Simulation summary

NiMnTeO6 (P42nm) | r2SCAN+U shifted to the HSE06 gap | calculated E_onset − Eg: 0.17 eV | direct absorption onset at α = 10 μm⁻¹: 2.47 eV | α_direct at λ = 589 nm: 6.0 per μm | ideal solar cell efficiency for a 0.5 μm thick absorber with direct absorption only: 23.3 %
Fr2Mn3S4 (Ibam) | r2SCAN+rVV10 | distance between the nearest manganese and sulfur atoms: 2.39 angstrom | distance between the nearest francium and sulfur atoms: 3.61 angstrom
BaPtTe (P6_3/mmc) | r2SCAN+rVV10 | ΔHf: -1.29 eV atom⁻¹
Rb2PbO3 (Pnma) | r2SCAN meta-GGA | distance to the convex hull: 0.0 meV atom⁻¹ | E_coh per atom: 3.49 eV atom⁻¹ | D_calc: 5.79 g/cm³ | formation energy with SOC: -1.315 eV atom⁻¹ [experiment: density = 5.69 g/cm³ (directly measured, not X-ray density)]